Compound, Symmetry, Case, Theory, Remark, Substitutional energy [eV]
InBP2, R3m, "substitutional aluminum impurity at the indium site, 1 in 7", DFT-PBEsol, -, -1.39
SnSSe, P3m1, "substitutional bismuth impurity at the selenium site, under -1.2% of biaxial strain in the (0001) plane, 1 in 9", DFT-r2SCAN, doubtful: it includes the strain energy of another functional's geometry, 2.12
hexagonal HfB2, -, "substitutional aluminum impurity at the boron site, under +1.6% of biaxial strain in the (0001) plane, 1 in 16", DFT-PBEsol, -, 3.69
LaAl2Ge2, P-3m1, "substitutional antimony impurity at the germanium site, 1 in 12", PET-OMat-S (machine-learned potential), -, 0.39
Mg3Zn5O8, Pm, "substitutional lanthanum impurity at the magnesium site (site 2 of 3), 1 in 6", DFT (LDA), doubtful: it includes the strain energy of another functional's geometry, -0.11
In3Ga3Se2Te4, Cm, "substitutional arsenic impurity at the tellurium site (site 2 of 4), 1 in 12", PET-OMAD-S+D3(BJ) (machine-learned potential), -, 0.47
PtPdNi2Si4, Pm, "substitutional gold impurity at the platinum site, 1 in 4", SevenNet-l3i5 (machine-learned potential), -, 1.97
Ca2NH, P-3m1, "substitutional silicon impurity at the nitrogen site, 1 in 9", DFT-PBE, -, 4.38
ilmenite LiNbO3, -, "substitutional sodium impurity at the lithium site, 1 in 8", DFT-PBE, -, 0.41
Zr2InC MAX phase, -, "substitutional nitrogen impurity at the carbon site, 1 in 8", DFT-PBEsol, -, -2.07
TiNbRu2, Fm-3m, "Fe substituting for Ru, 1 in 16", DFT-PBE, -, 0.22
Sn2GeSi3N8, C2, "substitutional aluminum impurity at the silicon site (site 1 of 2), 1 in 6", DFT-PBE, -, 0.96
LiNbO3-type LiTaO3, -, "substitutional niobium impurity at the tantalum site, 1 in 8", DFT-PBEsol, -, 0.58
Ga2AlAs3, Imm2, "substitutional tellurium impurity at the arsenic site (next to 2 Al and 2 Ga), 1 in 15", revPBE+D3(BJ), doubtful: it includes the strain energy of another functional's geometry, 0.90
Ge, P-3m1, "indium at a substitutional site, under -2% of biaxial strain in the (0001) plane, 1 in 36", PET-OMat-S (machine-learned potential), -, 0.80
chalcopyrite CuInSe2, -, "substitutional gallium impurity at the indium site, 1 in 8", WC, doubtful: it includes the strain energy of another functional's geometry, -0.12